Calculated properties

At the vdW-DF-C09 level, Fe3LaO9Sr2 [P-3m1, trigonal] shows a net magnetization of 0.66 μ_B/atom. According to PBEsol, the (100) surface of Fe4Pt4Ni [I4/mmm] (12.1 Å film) has a net magnetization of 1.52 μ_B/atom. According to HSE06, Cr4FeNb5(110) [P4/mmm, tetragonal] (6.5 Å film) has a net magnetization of 0.88 μ_B/atom. According to r2SCAN, the (100) surface of NpOs2Si2 [I4/mmm] (4.1 Å film) (remark: doubtful) has a net magnetization of 0.54 μ_B/atom. According to PBEsol, the (010) surface of NdO2 [C2/m] (8.0 Å film) has a net magnetization of 1.00 μ_B/atom. At the rMS-RPBEl level, AlC2Fe2GaLa4 [I4/mmm, tetragonal] shows a net magnetization of 0.15 μ_B/atom. According to r2SCAN, Co8Pt3 [C2/m, monoclinic] has a net magnetization of 1.50 μ_B/atom. At the HSE06 level, a slab model of the (001) surface of Fe5GeNi6 (about 10 Å thick (on the ordered crystal's own axes), with Co for the outermost Fe) shows a net magnetization of 1.42 μ_B/atom. According to r²SCAN+rVV10, Co5Mo(10-10) [P-62m, hexagonal] (7.5 Å film) has a net magnetization of 1.30 μ_B/atom. According to vdW-DF, Cs3CrF6 [Fm-3m] has a net magnetization of 0.30 μ_B/atom. According to LDA, BiCl6CuTl [C2, monoclinic] has a net magnetization of 0.11 μ_B/atom. According to HSE06, GeNi3Rh4(100) [I4/mmm, tetragonal] (3.8 Å film) has a net magnetization of 0.79 μ_B/atom. According to PBEsol, Cu2La3Sn2(100) [Immm, orthorhombic] (8.8 Å film) has a net magnetization of 0.07 μ_B/atom. At the r2SCAN level, AuMn4N2Ni(11-20) [P-6m2, hexagonal] (7.0 Å film) shows a net magnetization of 1.98 μ_B/atom. At the HISS level, FePd6Zn5(100) [C2/m, monoclinic] (19.6 Å film) shows a net magnetization of 0.32 μ_B/atom. According to HSE06, As2BaFeMn(100) [I-4m2, tetragonal] (7.9 Å film) (remark: doubtful) has a net magnetization of 1.60 μ_B/atom. At the r2SCAN level, Fe4Ge2Lu(100) [P42/mnm, tetragonal] (3.5 Å film) shows a net magnetization of 1.26 μ_B/atom. According to PBEsol+SOC, Ba2O6PrSb [R-3, rhombohedral] has a net magnetization of 0.20 μ_B/atom. According to r²SCAN+SOC, CoInNiSb(100) [P21, monoclinic] (4.9 Å film) has a net magnetization of 0.48 μ_B/atom. At the PBEsol level, BrEu2P(10-10) [R-3m, rhombohedral] (7.3 Å film) shows a net magnetization of 3.50 μ_B/atom. According to HSEsol, Mn2Ni4Zn3 [C2/m, monoclinic] has a net magnetization of 1.06 μ_B/atom. At the r²SCAN+rVV10 level, Co2NiPt6(010) [Fmmm, orthorhombic] (5.6 Å film) shows a net magnetization of 0.89 μ_B/atom. According to HSE06, MnNi4Pt4 [I4/mmm, tetragonal] has a net magnetization of 0.96 μ_B/atom. At the PBEsol level, FeIr3Ru [C2/m, monoclinic] shows a net magnetization of 0.41 μ_B/atom.